Calculated properties

| Compound | Space group | Method | Mean atomic volume [A^3/atom] |
|---|---|---|---|
| Hf<sub>3</sub>Ru<sub>4</sub>N<sub>7</sub> | C2/m | DFT-PBEsol | 10.4 |
| CuSn<sub>4</sub> | P3<sub>1</sub>21 | BEEF-vdW | 25.8 |